{"formula": "substitutional Co on the Ni site of the Σ9(221)[1-10] symmetric tilt grain boundary in CsCl-type NiAl", "case": "areal solute density 1.35 atoms/nm²", "xc": "LDA + Landauer transport", "remark": "the same calculation in r2SCAN missed its lab check on pure metals' clean boundaries; a lower structure may exist; the solute hardly binds there; the solute's site lies off the boundary plane; what a magnetic solute adds depends strongly on the functional; the functionals differ on the solute's moment; may not be converged; its magnetic state is unsure", "spin-up specific resistance [fΩ m²]": 2.08, "RA of the spin-down channel alone [fΩ m²]": 2.08}
{"formula": "Ni at the grain boundary of a Σ7 (321)[-111] symmetric tilt bicrystal of fcc Rh", "case": "substitutional at Rh site, 3.7 solute atoms/nm²", "xc": "PBEsol + Landauer transport", "remark": "the same calculation in r2SCAN missed its lab check on pure metals' clean boundaries; what a magnetic solute adds depends strongly on the functional; the functionals differ on the solute's moment; may not be converged; its magnetic state is unsure", "spin-up specific resistance [fΩ m²]": 0.917, "RA of the spin-down channel alone [fΩ m²]": 0.917}
{"formula": "Co at the Σ5(001) twist GB in fcc Cu", "case": "substitutional at Cu site, 1.56 solute atoms/nm²", "xc": "r2SCAN + Landauer transport", "remark": "this method missed its lab check on pure metals' clean boundaries; the functionals differ widely on the added resistance; what a magnetic solute adds depends strongly on the functional; may not be converged", "spin-up specific resistance [fΩ m²]": 0.316, "RA of the spin-down channel alone [fΩ m²]": 0.354}
{"formula": "Co solute at the hcp Ru (21-31) twin boundary", "case": "substitutional at Ru site, 1.07 solute atoms/nm²", "xc": "LDA + Landauer transport", "remark": "the same calculation in r2SCAN missed its lab check on pure metals' clean boundaries; what a magnetic solute adds depends strongly on the functional; the functionals differ on the solute's moment; may not be converged; its magnetic state is unsure", "spin-up specific resistance [fΩ m²]": 1.52, "RA of the spin-down channel alone [fΩ m²]": 1.52}
{"formula": "Mn solute at the bcc Mo Σ13 (431)[-111] STGB", "case": "substitutional at Mo site, 3.95 solute atoms/nm²", "xc": "LDA + Landauer transport", "remark": "the same calculation in r2SCAN missed its lab check on pure metals' clean boundaries; what a magnetic solute adds depends strongly on the functional; the functionals differ on the solute's moment; may not be converged", "spin-up specific resistance [fΩ m²]": 1.67, "RA of the spin-down channel alone [fΩ m²]": 1.56}